Simulation summary

Formula, Case, Functional, Remark, "Log10 of the rate constant of crossing the barrier in s⁻¹ (from the adsorbed state, 150 °C)", "Log10 of the rate constant of crossing the barrier in s⁻¹ (from the adsorbed state, 250 °C)", "Log10 of the rate constant of crossing the barrier in s⁻¹ (from the adsorbed state, 350 °C)"
bare alpha-MoO3(010), "ligand transfer O* + Htfac → O-H* + tfac* (tfac = trifluoroacetylacetonate), which hands tfac to a top Mo atom (originally bonded to 6 O), 1.29 nm² cell", transition-state theory on rev-vdW-DF2//r²SCAN+rVV10, not checked against measurements; a lower path may exist; the slab may be too thin, -5.0, -1.7, 0.5